Calculated properties

wurtzite-type AlN with zinc substituted on 16.7% and silicon on 16.7% of the cation sites, (0001) film at +1% biaxial strain, one quasi-random Al32Zn8Si8N48 cell
functional: DFT-PBEsol
remark: the same calculation in r2SCAN+rVV10 missed its lab check
thickness coupling coefficient kt²: 6.2 %

TaCoSi [No. 62], r2SCAN structure, axes b < a < c
functional: r2SCAN + Boltzmann transport with a constant mean free path
remark: not checked against measurements
transverse orbital magnetoresistance ratio averaged over three axes for field times mean free path of 100 T nm: 2.3 %
transverse orbital magnetoresistance ratio averaged over three axes for field times mean free path of 1000 T nm: 76 %
three-axis-averaged longitudinal orbital magnetoresistance at Bλ = 100 T·nm: 0.85 %
three-axis-averaged longitudinal orbital magnetoresistance at Bλ = 1000 T·nm: 20 %

the gas-phase dissociative ionization e⁻ + RhCl(NH2) → RhCl⁺ + NH2 + 2 e⁻
functional: B2GP-PLYP-D3(BJ)//ωB97X-D3(BJ)
remark: not checked against measurements; a ground state's spin is unsure
thermodynamic energy threshold E_thr at 0 K: 11.49 eV

perovskite SrTiO3 with 3 Ba for Sr in 4 formula units, lowest arrangement found, (001) film at -3% biaxial strain, space group P4mm, pseudocubic axes a ≤ b
functional: PBEsol on r2SCAN+rVV10 geometries
remark: this method missed its lab check; for one orientation of the dopants
ε∞,aa: 6.19
high-frequency relative permittivity ε∞ in the b direction: 6.19
clamped-ion dielectric constant in the c direction: 5.24

La/P co-doped tetragonal HfO2 (P42/nmc) with 9.38% La and 9.38% P on the cation sites, stress-free, one quasi-random Hf26La3P3O64 cell
functional: r2SCAN+rVV10
remark: the tetragonal cell is distorted, and is tetragonal only on average
Bader charge of La (average): 2.17 e
Bader charge of Hf (average): 2.73 e
Bader charge of P (average): 3.87 e
Bader charge of O (average): -1.39 e

gaseous PH2(iPr), name: isopropylphosphine
functional: PBE0-D3(BJ)//ωB97X-D3(BJ)
VIE: 9.17 eV

Cu2O(100) (native Cu oxide model, 5.6 bridging OH/nm²) vs. a-SiO2 (4.1 OH/nm²), initial uptake of HfCl4 after the inhibitor butylphosphonic acid (100 Pa; a layer with a one-molecule gap in each cell wherever it stays), precursor at 10 Pa
functional: transition-state theory on r2SCAN+rVV10 (no better than guessing on published processes)
remark: this method missed its lab check on sticking probabilities; first steps on ideal surfaces, not a film's selectivity; one patch of a glass that a learned potential made; the slab has a lower form; this approach missed its lab check on selectivity; uptake on SiO2 may be too high; uptake on oxidised Cu is rough
base-10 logarithm of the oxidized-Cu-to-SiO2 uptake rate ratio at 150 °C: -11.4
base-10 logarithm of the oxidized-Cu-to-SiO2 uptake rate ratio at 250 °C: -10.0
base-10 logarithm of the oxidized-Cu-to-SiO2 uptake rate ratio at 350 °C: -9.0

polar o-Hf0.5Zr0.5O2 with 6.25% of the cations replaced by Ce, (001) film at -2% biaxial strain, one quasi-random Hf15Zr15Ce2O64 cell, lowest unconstrained path found for polarization reversal in 32 formula units
functional: DFT-PBEsol
remark: not checked against measurements
ferroelectric switching barrier: 31.6 meV per formula unit